{"formula": "O vacancy near the amorphous SiO2/amorphous InGaZnO4 interface", "case": "at a depth of 2.2 Å in amorphous InGaZnO4 from interface 2, with 1 Ga and 2 Zn nearest neighbors", "xc": "HISS", "remark": "one site in one model; one charge is only metastable; the glass itself may hold the carrier; the defect moves or rebonds away from this site; not converged with the cell's size; an unsure charge correction; a lower structure may be missing; the same calculation in HSE06 missed its lab check", "defect level (+2/+1) above EV of a-InGaZnO4 [eV]": 3.99}